Computed values

An In atom (bonded to 5 O; 3.93 Å from the defect) at interstitial H (charge -1; as H on metal; nearest metals Zn at 1.6 Å, Zn at 1.8 Å, In at 2.7 Å, In at 2.7 Å and Zn at 3.2 Å) in a-InGaZnO4 was studied in r2SCAN (remark: such values missed their lab check, which had only other elements; a learned potential made the glass; usually not the lowest form at this charge; includes a lasting rearrangement of the glass), where its ¹¹⁵In NMR quadrupolar coupling parameter C_Q equals -129 MHz and its η_Q equals 0.88.